DFT results

r²SCAN + SOC gives AgC₂O₂ in P2₁/c an equilibrium electron-hole pair density of the undoped crystal at 900 K of 9.1e+15 cm^-3.

r2SCAN meta-GGA predicts that Sm2O2S in P-3m1 has a total (electronic + ionic) dielectric constant of 13.